Simulation summary

Formula, Space group, System, Functional, Result
Hf₂MnTe₄, C2/m, -, PBEsol, energy of formation -0.61 eV per atom
IrHgTe₄, P2/m, -, PBEsol, elastic Debye temperature 173.4 K
Au₃BrI₂, Imm2, -, LDA, volume 29.8 Å³ per atom
Ca₂MgS₃, P-3m1, -, PBEsol, lowest optical phonon at the zone centre (negative if imaginary) 128.5 cm⁻¹; mean electronic relative permittivity 5.366; long-wavelength refractive index (mean over directions) 2.316; birefringence (extraordinary less ordinary index) 0.006
HfAlNbN₃, P3m1, -, PBEsol, density of states within about 0.4 eV of the Fermi level 0.209 states/eV per atom
RbKCu₄Cl₄I₂, Pm, -, r2SCAN, energy of formation -1.06 eV per atom
NaBi₂TaO₆, R3, "50% unlike-species pairs, R3 ordering", MACE-MPA-0 (machine-learned potential), elastic Debye temperature 278.2 K
LaNbO4, I41/amd, on the lattice of LuNbO4, r2SCAN, mean electron mass 1.03 electron masses